According to CHGNet 0.3.0 (machine-learned potential), VTiO4 (I-4m2) (started as F222) has a volume of 11.6 Å^3/atom.
At the PET-OMat-S (machine-learned potential) level, Co4CdO5 (I-4m2) shows an elastic stiffness coefficient c44 of 43.68 GPa, a Poisson's ratio (Hill) of 0.393, a longitudinal acoustic velocity (polycrystalline average) of 5.303 km s⁻¹, a polycrystalline shear wave velocity of 2.228 km s⁻¹ and a θ_D from the mean sound velocity of 318.2 K.